Calculated properties

When Sc3Mn4Ge4 (Immm) is calculated with r2SCAN, the modulus of rigidity is 57.4 GPa, the Young's modulus E is 142 GPa, the Poisson ratio is 0.24, the ρ is 5.71 g cm⁻³, the bulk modulus of elasticity is 91.1 GPa and the universal anisotropy index A^U is 0.24. When VCrIr2 (P4/mmm) is calculated with r2SCAN, the modulus of rigidity is 145 GPa, the Young's modulus E is 368 GPa, the Poisson ratio is 0.27, the ρ is 14.9 g cm⁻³, the bulk modulus of elasticity is 266 GPa and the universal anisotropy index A^U is 0.45. When TiNbMnRu (P4mm) is calculated with r2SCAN, the modulus of rigidity is 107 GPa, the Young's modulus E is 278 GPa, the Poisson ratio is 0.30, the ρ is 8.58 g cm⁻³, the bulk modulus of elasticity is 227 GPa and the universal anisotropy index A^U is 0.60. When Pd6Zn2Si (P-62m) is calculated with r2SCAN, the modulus of rigidity is 32.3 GPa, the Young's modulus E is 90.8 GPa, the Poisson ratio is 0.41, the ρ is 10.3 g cm⁻³, the bulk modulus of elasticity is 159 GPa and the universal anisotropy index A^U is 2.0. When Ta2WCu (P4/mmm) is calculated with r2SCAN, the modulus of rigidity is 58.3 GPa, the Young's modulus E is 161 GPa, the Poisson ratio is 0.38, the ρ is 15.9 g cm⁻³, the bulk modulus of elasticity is 219 GPa and the universal anisotropy index A^U is 0.23. We ran r2SCAN on YIrSb (Pnma) and found that its modulus of rigidity is 52.1 GPa, its Young's modulus E is 139 GPa, its Poisson ratio is 0.33, its ρ is 10.5 g cm⁻³, its bulk modulus of elasticity is 133 GPa and its universal anisotropy index A^U is 0.47. When Zr15VO32 (P1) is calculated with r2SCAN+U, the modulus of rigidity is 87.0 GPa, the Young's modulus E is 228 GPa, the Poisson ratio is 0.31, the ρ is 5.69 g cm⁻³, the bulk modulus of elasticity is 199 GPa and the universal anisotropy index A^U is 0.41. When HfTiZn4 (Pmmm) is calculated with r2SCAN, the modulus of rigidity is 75.0 GPa, the Young's modulus E is 185 GPa, the Poisson ratio is 0.23, the ρ is 8.56 g cm⁻³, the bulk modulus of elasticity is 115 GPa and the universal anisotropy index A^U is 0.15. When Mg2RhGa (P63/mmc) is calculated with r2SCAN, the modulus of rigidity is 36.6 GPa, the Young's modulus E is 96.5 GPa, the Poisson ratio is 0.32, the ρ is 5.26 g cm⁻³, the bulk modulus of elasticity is 84.2 GPa and the universal anisotropy index A^U is 0.22.